Simulation summary

orthorhombic Pb3Sn2SeTe4 [Imm2, no. 44]; DFT-LDA (remark: doubtful: the gap is so narrow that the bands may be inverted); mean electron effective mass: 0.12 m_e
orthorhombic PtOF2 [Pca21, no. 29]; HSE06+D3; mean electron effective mass: 1.54 m_e
monoclinic Na2MoCl2F4 [C2/m, no. 12]; r2SCAN meta-GGA (remark: doubtful); mean electron effective mass: 8.87 m_e
orthorhombic AlGaSiO5 [Cmc21, no. 36]; GGA-PBEsol; mean electron effective mass: 0.40 m_e